First-principles data

At the DFT (PBEsol) level, GeSiN2O (space group P21) shows a unit-cell parameter a of 5.372 Å, a cell length b of 4.987 Å, a c lattice constant of 5.389 Å, a D_calc of 3.728 g/cm^3, a mean nearest-neighbor separation of 1.699 Å and a β angle of the conventional unit cell of 116.7 degrees. According to DFT (PBE), Rh2 S3 (space group R-3c, no. 167) (under an applied pressure of 6 GPa) (remark: without LO-TO splitting) has a top zone-centre optical mode of 439 1/cm. At the HSE06@PBE level, chalcopyrite BeSiN2 (space group I-42d, no. 122) (-1.6% axial strain in the [001] direction) shows a calculated smallest valence-to-conduction band gap at the same k-point of 4.699 eV. According to PET-OMat-S (machine-learned potential), As3 Cd4 Rb1 (space group R-3m, no. 166) (+1% equibiaxial strain in (0001)) has an E_strained − E_unstrained of 1.327 meV per atom and a half-trace of the in-plane stress tensor (compression negative) of 0.746 GPa.